We ran r2SCAN+rVV10 on orthorhombic F4 Ti1 [Pnma, orthorhombic] and found that its G-modulus is 20.8 GPa, its tensile modulus is 51.3 GPa, its Poisson's ratio (μ) is 0.24, its mass density is 3.07 g/cm3, its inverse volume compressibility is 21.8 GPa and its universal elastic anisotropy index is 6.3. Experimentally, it has a density of 2.79 g/cm³.
When cubic C1 Ga2 Mn6 N1 [Fm3̄m, cubic] is calculated with r2SCAN meta-GGA, the G-modulus is 76.9 GPa, the tensile modulus is 191 GPa, the Poisson's ratio (μ) is 0.24, the mass density is 6.64 g/cm3, the inverse volume compressibility is 122 GPa and the universal elastic anisotropy index is 0.12.
When tetragonal Ag5 Ca1 F8 [I4̄, tetragonal] is calculated with r2SCAN meta-GGA, the G-modulus is 8.8 GPa, the tensile modulus is 25.2 GPa, the Poisson's ratio (μ) is 0.43, the mass density is 6.42 g/cm3, the inverse volume compressibility is 56.7 GPa and the universal elastic anisotropy index is 26.
When RbCaAs [P4/nmm] is calculated with r2SCAN+rVV10, the G-modulus is 12.1 GPa, the tensile modulus is 31.1 GPa, the Poisson's ratio (μ) is 0.29, the mass density is 3.23 g/cm3, the inverse volume compressibility is 24.4 GPa and the universal elastic anisotropy index is 1.5.